Computed values

DD-r²SCANH with spin-orbit coupling predicts that orthorhombic Mg₃PoSe₂ (Cmc2₁) has a bandgap difference (lowest direct − fundamental, DD-r2SCANH) of 0.00 eV.

DD-r²SCANH with spin-orbit coupling gives cubic ordered Mg₀.₇₅Cd₀.₂₅S (P4̄3m) a bandgap difference (lowest direct − fundamental, DD-r2SCANH) of 0.00 eV.

DD-r²SCANH with spin-orbit coupling predicts that Tl2TiO3 (Pnma) has a bandgap difference (lowest direct − fundamental, DD-r2SCANH) of 0.04 eV.

DD-r²SCANH with spin-orbit coupling predicts that monoclinic CsBiO₂ (C2/c) has a bandgap difference (lowest direct − fundamental, DD-r2SCANH) of 0.01 eV.

DD-r²SCANH with spin-orbit coupling gives trigonal LuTiSbO₆ (P312) a bandgap difference (lowest direct − fundamental, DD-r2SCANH) of 0.06 eV.

DD-r²SCANH with spin-orbit coupling gives tetragonal BaMg₄GeSb₂ (P4/mmm) a bandgap difference (lowest direct − fundamental, DD-r2SCANH) of 0.03 eV.

DD-r²SCANH with spin-orbit coupling gives orthorhombic NbO₂I (Pnma) a bandgap difference (lowest direct − fundamental, DD-r2SCANH) of 0.18 eV.

DD-r²SCANH with spin-orbit coupling gives NaLiTe (Pnma) a bandgap difference (lowest direct − fundamental, DD-r2SCANH) of 0.00 eV.

DD-r²SCANH with spin-orbit coupling predicts that hexagonal RbAlC₄ (P6₂22) has a bandgap difference (lowest direct − fundamental, DD-r2SCANH) of 0.13 eV.

DD-r²SCANH predicts that tetragonal KLiMgCl₄ (I4̄) has a bandgap difference (lowest direct − fundamental, DD-r2SCANH) of 0.00 eV.

DD-r²SCANH gives monoclinic Sc₄N₂S₃ (C2/c) a bandgap difference (lowest direct − fundamental, DD-r2SCANH) of 0.11 eV.

DD-r²SCANH with spin-orbit coupling predicts that tetragonal LuSeF (P4/nmm) has a bandgap difference (lowest direct − fundamental, DD-r2SCANH) of 0.00 eV.

DD-r²SCANH predicts that rhombohedral KCaCl₃ (R3̄) has a bandgap difference (lowest direct − fundamental, DD-r2SCANH) of 0.00 eV.

DD-r²SCANH with spin-orbit coupling predicts that tetragonal LiYBe₂F₈ (I4̄m2) has a bandgap difference (lowest direct − fundamental, DD-r2SCANH) of 0.00 eV.

DD-r²SCANH with spin-orbit coupling predicts that cubic NaTl₂ScF₆ (Fm3̄m) has a bandgap difference (lowest direct − fundamental, DD-r2SCANH) of 0.00 eV.

DD-r²SCANH with spin-orbit coupling gives trigonal LuAlWO₆ (P312) a bandgap difference (lowest direct − fundamental, DD-r2SCANH) of 0.14 eV.

DD-r²SCANH with spin-orbit coupling predicts that I-Cu₂WS₄ has a bandgap difference (lowest direct − fundamental, DD-r2SCANH) of 0.35 eV.

DD-r²SCANH with spin-orbit coupling predicts that Ba2TaO3N (Pnma) has a bandgap difference (lowest direct − fundamental, DD-r2SCANH) of 0.00 eV.

DD-r²SCANH gives NaB2F7 (C2) a bandgap difference (lowest direct − fundamental, DD-r2SCANH) of 0.01 eV.

DD-r²SCANH with spin-orbit coupling predicts that tetragonal Sr₂HfGeO₆ (P4/mbm) has a bandgap difference (lowest direct − fundamental, DD-r2SCANH) of 0.00 eV.

DD-r²SCANH with spin-orbit coupling gives LaCuOS (P4/nmm) a bandgap difference (lowest direct − fundamental, DD-r2SCANH) of 0.00 eV.

DD-r²SCANH predicts that orthorhombic Be₂BO₂(BO₃) (Ima2) has a bandgap difference (lowest direct − fundamental, DD-r2SCANH) of 0.30 eV.

DD-r²SCANH with spin-orbit coupling gives Na3Au2O4F (C2/m) a bandgap difference (lowest direct − fundamental, DD-r2SCANH) of 0.32 eV.

DD-r²SCANH with spin-orbit coupling gives Rb2CuInCl6 (Fm-3m) a bandgap difference (lowest direct − fundamental, DD-r2SCANH) of 0.00 eV.

DD-r²SCANH with spin-orbit coupling predicts that rhombohedral Li₃TlO₂ (R3̄m) has a bandgap difference (lowest direct − fundamental, DD-r2SCANH) of 0.28 eV.

DD-r²SCANH with spin-orbit coupling gives orthorhombic Cs₂GaH₃ (Cmcm) a bandgap difference (lowest direct − fundamental, DD-r2SCANH) of 0.00 eV.

DD-r²SCANH with spin-orbit coupling gives cubic ordered Ba₀.₂₅Sr₀.₇₅S (Pm3̄m) a bandgap difference (lowest direct − fundamental, DD-r2SCANH) of 0.00 eV.

DD-r²SCANH with spin-orbit coupling predicts that monoclinic NbS₂Br₂ (C2/m) has a bandgap difference (lowest direct − fundamental, DD-r2SCANH) of 0.01 eV.

DD-r²SCANH with spin-orbit coupling gives Na6OTe2 (P-3m1) a bandgap difference (lowest direct − fundamental, DD-r2SCANH) of 0.04 eV.

DD-r²SCANH with spin-orbit coupling gives tetragonal Tl₃AlF₆ (I4/mmm) a bandgap difference (lowest direct − fundamental, DD-r2SCANH) of 0.54 eV.

DD-r²SCANH with spin-orbit coupling predicts that wurtzite-stannite Cu₂CdGeS₄ (Pmn2₁) has a bandgap difference (lowest direct − fundamental, DD-r2SCANH) of 0.00 eV.

DD-r²SCANH with spin-orbit coupling predicts that tetragonal Cd₃SiO₅ (P4/nmm) has a bandgap difference (lowest direct − fundamental, DD-r2SCANH) of 0.00 eV.